Compound & Symmetry & Functional & Theoretical bandgap energy [eV] \\
\hline
Na2LiAg3Cl6 & C2/m & HSE & 4.08 \\